Simulation summary

compound	case	theory	result
tetragonal GeO2	Ru(Ge) center	r2SCAN meta-GGA	d_NN(Ru–O) at q = +2 1.88 angstrom; Ru displacement from the ideal lattice site, charge state +2 0.00 angstrom; d_NN(Ru–O) at q = 0 1.95 angstrom; Ru displacement from the ideal lattice site, charge state 0 0.00 angstrom; d_NN(Ru–O) at q = -1 1.98 angstrom; Ru displacement from the ideal lattice site, charge state -1 0.00 angstrom
ceria (CeO₂)	ruthenium substitutional on cerium	DD-RSH-CAM	d_NN(Ru–O) at q = +1 1.89 angstrom; Ru displacement from the ideal lattice site, charge state +1 0.35 angstrom; d_NN(Ru–O) at q = -1 1.94 angstrom; Ru displacement from the ideal lattice site, charge state -1 1.01 angstrom; d_NN(Ru–O) at q = -2 1.94 angstrom; Ru displacement from the ideal lattice site, charge state -2 1.01 angstrom